r2SCAN+U gives monoclinic NiS2O7 (space group C2, #5) a site magnetic moment (max.) of 1.76 μB, a J_s of 0.00 T and an E(lowest non-FM order) − E(FM) of -5 meV per magnetic atom.

r2SCAN+rVV10 gives RhTeCl (space group P2/m) (remark: the magnetic order is undecided) a site magnetic moment (max.) of 0.45 μB, a J_s of 0.05 T, a magnitude of the spin polarisation of the Fermi-level density of states of 75 % and an E(lowest non-FM order) − E(FM) of 2.5 meV per magnetic atom.